Compound & Symmetry & System & Method & Remark & E_surf [J/m^2] \\
\hline
Pb3Se2Te & C2/m & (010) surface, 20.2 Å film & WC & doubtful: it includes the strain energy of another functional's geometry & 0.42 \\